Simulation summary

Within MACE-MPA-0 (machine-learned potential), TiNb₃Co₈Al₄ [Pm3̄m] is found to have a shear modulus (VRH average) of 72.97 GPa, an E_Hill of 196.2 GPa, a frequency of the highest optical mode at Γ in the computed cell of 344.4 cm^-1, an E_mix (ref. TiCo₂Al and NbCo₂Al, both Fm3̄m) of -4.021 meV/atom, a Poisson's ratio (Hill) of 0.345 and a longitudinal sound velocity vl (polycrystalline) of 6.485 km/s.

Within MACE-MPA-0 (machine-learned potential), Ba₄AsP [P4/mmm] is found to have a shear modulus (VRH average) of 8.62 GPa, an E_Hill of 23.43 GPa, an elastic constant C11 of 40.13 GPa, an elastic constant C12 of 27.57 GPa, an elastic constant C13 of 16.19 GPa and an elastic constant C33 of 50.39 GPa.

Hf₃TiIr₂Al₁₆ [I4mm] was studied in PET-OMat-S (machine-learned potential), where its shear modulus (VRH average) equals 63.80 GPa, its E_Hill equals 161.4 GPa, its frequency of the highest optical mode at Γ in the computed cell equals 430.7 cm^-1, its E_mix (ref. Hf₂IrAl₈ and Ti₂IrAl₈, both P4/mmm) equals 0.534 meV/atom, its Poisson's ratio (Hill) equals 0.265 and its longitudinal sound velocity vl (polycrystalline) equals 5.657 km/s.

RhAsTe [P2₁/c] was studied in MACE-MPA-0 (machine-learned potential), where its shear modulus (VRH average) equals 53.72 GPa, its E_Hill equals 138.7 GPa, its Poisson's ratio (Hill) equals 0.291, its longitudinal sound velocity vl (polycrystalline) equals 4.763 km/s, its S-wave velocity of the polycrystalline material equals 2.585 km/s and its θD from elastic constants equals 311.1 K.

Within Stillinger-Weber (force field), CdHg₂SeTe₂ [Imm2] is found to have a shear modulus (VRH average) of 17.87 GPa, an E_Hill of 47.39 GPa, a Poisson's ratio (Hill) of 0.326, a longitudinal sound velocity vl (polycrystalline) of 3.060 km/s, a S-wave velocity of the polycrystalline material of 1.555 km/s and a θD from elastic constants of 163.8 K.

Within PET-OMat-S (machine-learned potential), HfTiIrAl₈ [I4/mmm] is found to have a shear modulus (VRH average) of 63.97 GPa, an E_Hill of 162.3 GPa, a frequency of the highest optical mode at Γ in the computed cell of 434.8 cm^-1, an E_mix (ref. Hf₂IrAl₈ and Ti₂IrAl₈, both P4/mmm) of 1.772 meV/atom, a Poisson's ratio (Hill) of 0.269 and a longitudinal sound velocity vl (polycrystalline) of 5.944 km/s.

Within DFT-r2SCAN, AlInN₂ [P4/mmm] is found to have a shear modulus (VRH average) of 143.2 GPa, an E_Hill of 353.2 GPa, an E_mix (ref. InN and AlN, both Fm3̄m) of 323.0 meV/atom, a Poisson's ratio (Hill) of 0.233, a longitudinal sound velocity vl (polycrystalline) of 7.921 km/s and a S-wave velocity of the polycrystalline material of 4.672 km/s.

Within PET-OMat-S (machine-learned potential), Nb₂MoWPt₂Al₁₀ [Fmm2] is found to have a shear modulus (VRH average) of 83.89 GPa, an E_Hill of 211.3 GPa, a frequency of the highest optical mode at Γ in the computed cell of 418.2 cm^-1, an E_mix (ref. NbMoPtAl₅ and NbWPtAl₅, both Pmm2) of -0.482 meV/atom, a Poisson's ratio (Hill) of 0.259 and a longitudinal sound velocity vl (polycrystalline) of 5.872 km/s.

SnPb₅SeS₅ [Pm] was studied in PET-OMat-S (machine-learned potential), where its shear modulus (VRH average) equals 19.81 GPa, its E_Hill equals 51.04 GPa, its frequency of the highest optical mode at Γ in the computed cell equals 220.5 cm^-1, its Poisson's ratio (Hill) equals 0.288, its longitudinal sound velocity vl (polycrystalline) equals 3.074 km/s and its S-wave velocity of the polycrystalline material equals 1.676 km/s.

Li₄CuNCl₂ [Immm] was studied in PET-MAD-S 1.6+D3(BJ) (machine-learned potential), where its shear modulus (VRH average) equals 27.03 GPa, its E_Hill equals 66.65 GPa, its Poisson's ratio (Hill) equals 0.233, its longitudinal sound velocity vl (polycrystalline) equals 5.693 km/s, its S-wave velocity of the polycrystalline material equals 3.359 km/s and its θD from elastic constants equals 446.6 K.

Sc₂Se₂Te [Immm] was studied in HISS, where its shear modulus (VRH average) equals 31.16 GPa, its E_Hill equals 77.12 GPa, its Poisson's ratio (Hill) equals 0.237, its longitudinal sound velocity vl (polycrystalline) equals 4.427 km/s, its S-wave velocity of the polycrystalline material equals 2.598 km/s and its θD from elastic constants equals 285.8 K.

Bi₃InTe₆ [Cmc2₁] was studied in PET-OMat-S (machine-learned potential), where its shear modulus (VRH average) equals 7.03 GPa, its E_Hill equals 19.10 GPa, its Poisson's ratio (Hill) equals 0.359, its longitudinal sound velocity vl (polycrystalline) equals 2.172 km/s, its S-wave velocity of the polycrystalline material equals 1.019 km/s and its θD from elastic constants equals 102.5 K.

YInCu₂Sn₂S₆ [C2] was studied in MACE-MPA-0 (machine-learned potential), where its shear modulus (VRH average) equals 15.04 GPa, its E_Hill equals 38.70 GPa, its frequency of the highest optical mode at Γ in the computed cell equals 277.3 cm^-1, its E_mix (ref. YCuSnS₃ and InCuSnS₃, both Ama2) equals -1.283 meV/atom, its Poisson's ratio (Hill) equals 0.286 and its longitudinal sound velocity vl (polycrystalline) equals 3.244 km/s.

Y4Sc3GaC4O4 [Pm] was studied in SevenNet-0 (machine-learned potential), where its shear modulus (VRH average) equals 55.58 GPa, its E_Hill equals 145.5 GPa, its frequency of the highest optical mode at Γ in the computed cell equals 601.9 cm^-1, its E_mix (ref. YScCO and YGaCO, both R3̄m) equals 9.729 meV/atom, its Poisson's ratio (Hill) equals 0.309 and its longitudinal sound velocity vl (polycrystalline) equals 6.638 km/s.

Ta11Ru [Immm] was studied in SevenNet-0 (machine-learned potential), where its shear modulus (VRH average) equals 18.82 GPa, its E_Hill equals 54.79 GPa, its Poisson's ratio (Hill) equals 0.456, its longitudinal sound velocity vl (polycrystalline) equals 3.779 km/s, its S-wave velocity of the polycrystalline material equals 1.078 km/s and its θD from elastic constants equals 140.0 K.

Within PET-OMat-S (machine-learned potential), BaPdGe [P213] is found to have a shear modulus (VRH average) of 17.15 GPa, an E_Hill of 46.58 GPa, an elastic constant C11 of 70.39 GPa, an elastic constant C12 of 46.69 GPa, an elastic constant C44 of 21.97 GPa and a Poisson's ratio (Hill) of 0.358.

Within rVV10, PbAtI [Cm] is found to have a shear modulus (VRH average) of 7.09 GPa, an E_Hill of 18.66 GPa, a frequency of the highest optical mode at Γ in the computed cell of 114.2 cm^-1, an E_mix (ref. PbAt₂ and PbI₂, both P63mc) of 0.551 meV/atom, a Poisson's ratio (Hill) of 0.316 and a hole effective mass (harmonic mean over directions) of 0.500 m_0.

Cd₄HgS₄Se [Cm] was studied in Stillinger-Weber (force field), where its shear modulus (VRH average) equals 35.52 GPa, its E_Hill equals 89.10 GPa, its Poisson's ratio (Hill) equals 0.254, its longitudinal sound velocity vl (polycrystalline) equals 4.389 km/s, its S-wave velocity of the polycrystalline material equals 2.520 km/s and its θD from elastic constants equals 283.3 K.

GaSe [Cm] was studied in rVV10, where its shear modulus (VRH average) equals 17.84 GPa, its E_Hill equals 44.99 GPa and its Poisson's ratio (Hill) equals 0.261.

Within MACE-MPA-0 (machine-learned potential), ScCoTiSi₂ [C2/m] is found to have a shear modulus (VRH average) of 83.76 GPa, an E_Hill of 210.6 GPa, a Poisson's ratio (Hill) of 0.257, a longitudinal sound velocity vl (polycrystalline) of 7.412 km/s, a S-wave velocity of the polycrystalline material of 4.237 km/s and a θD from elastic constants of 570.9 K.

Within PET-OMat-S (machine-learned potential), YZr₂Zn [P4mm] is found to have a shear modulus (VRH average) of 30.73 GPa, an E_Hill of 79.95 GPa, an elastic constant C11 of 99.05 GPa, an elastic constant C12 of 42.73 GPa, an elastic constant C13 of 57.45 GPa and an elastic constant C33 of 88.69 GPa.

Within MACE-MPA-0 (machine-learned potential), Ti4CoPd [P4/mmm] (remark: doubtful: it relaxed to a cell whose proportions differ from the given one's by over 8%) is found to have a shear modulus (VRH average) of 46.15 GPa, an E_Hill of 126.2 GPa, an elastic constant C11 of 242.3 GPa, an elastic constant C12 of 106.8 GPa, an elastic constant C13 of 140.8 GPa and an elastic constant C33 of 172.4 GPa.

Within DFT-r2SCAN, K₂Ge₂F₄ICl [Pm] is found to have a shear modulus (VRH average) of 3.20 GPa, an E_Hill of 8.59 GPa, a frequency of the highest optical mode at Γ in the computed cell of 548.1 cm^-1, a Poisson's ratio (Hill) of 0.344, a longitudinal sound velocity vl (polycrystalline) of 2.118 km/s and a S-wave velocity of the polycrystalline material of 1.033 km/s.

Within MACE-MPA-0 (machine-learned potential), Rh2Pt [I4/mmm] is found to have a shear modulus (VRH average) of 117.5 GPa, an E_Hill of 308.0 GPa, an elastic constant C11 of 449.3 GPa, an elastic constant C12 of 151.6 GPa, an elastic constant C13 of 216.6 GPa and an elastic constant C33 of 377.6 GPa.

Within PET-OMat-S+D3(BJ) (machine-learned potential), ZrPdGe [Pnma] is found to have a shear modulus (VRH average) of 78.30 GPa, an E_Hill of 201.6 GPa, a Poisson's ratio (Hill) of 0.287, a longitudinal sound velocity vl (polycrystalline) of 5.426 km/s, a S-wave velocity of the polycrystalline material of 2.964 km/s and a θD from elastic constants of 384.4 K.

In5Ga3P4As4 [Cm] was studied in MACE-MPA-0+D3(BJ) (machine-learned potential), where its shear modulus (VRH average) equals 28.78 GPa, its E_Hill equals 75.52 GPa, its frequency of the highest optical mode at Γ in the computed cell equals 328.9 cm^-1, its E_mix (ref. In₂PAs and Ga₂PAs, both Pmc21) equals 22.50 meV/atom, its Poisson's ratio (Hill) equals 0.312 and its empirically predicted hardness HV equals 4.345 GPa.

Within PET-OMat-S (machine-learned potential), MgY4Te5 [I4/m] is found to have a shear modulus (VRH average) of 20.21 GPa, an E_Hill of 53.93 GPa, an elastic constant C11 of 97.69 GPa, an elastic constant C12 of 32.96 GPa, an elastic constant C13 of 24.81 GPa and an elastic constant C33 of 128.6 GPa.

Within DFT-HSE06, half-Heusler TiIrAs is found to have a shear modulus (VRH average) of 75.71 GPa, an E_Hill of 201.2 GPa, an elastic constant C11 of 271.3 GPa, an elastic constant C12 of 157.8 GPa, an elastic constant C44 of 91.84 GPa and a Poisson's ratio (Hill) of 0.329.

Within PET-MAD-S 1.6 (machine-learned potential), Tl₄In₃GaC₆ [Pm] is found to have a shear modulus (VRH average) of 34.58 GPa, an E_Hill of 90.93 GPa, a frequency of the highest optical mode at Γ in the computed cell of 608.2 cm^-1, a Poisson's ratio (Hill) of 0.315, a longitudinal sound velocity vl (polycrystalline) of 3.835 km/s and a S-wave velocity of the polycrystalline material of 1.994 km/s.

K₄CuAgSb₂ [C2/m] was studied in DFT-HSE06, where its shear modulus (VRH average) equals 9.37 GPa, its E_Hill equals 24.04 GPa, its E_mix (ref. K₂AgSb and K₂CuSb, both Cmcm) equals 0.887 meV/atom, its Poisson's ratio (Hill) equals 0.283, its longitudinal sound velocity vl (polycrystalline) equals 2.979 km/s and its S-wave velocity of the polycrystalline material equals 1.638 km/s.

Ta₃NbRh₁₂ [Im3̄m] was studied in MACE-MPA-0 (machine-learned potential), where its shear modulus (VRH average) equals 147.7 GPa, its E_Hill equals 376.9 GPa, its frequency of the highest optical mode at Γ in the computed cell equals 234.8 cm^-1, its E_mix (ref. TaRh₃ and NbRh₃, both Pm3̄m) equals -1.550 meV/atom, its Poisson's ratio (Hill) equals 0.276 and its longitudinal sound velocity vl (polycrystalline) equals 6.049 km/s.

Within PET-OMAD-S (machine-learned potential), Ta₂NbWC₄ [P4mm] is found to have a shear modulus (VRH average) of 140.1 GPa, an E_Hill of 365.3 GPa, an elastic constant C11 of 492.6 GPa, an elastic constant C12 of 289.9 GPa, an elastic constant C13 of 145.9 GPa and an elastic constant C33 of 639.6 GPa.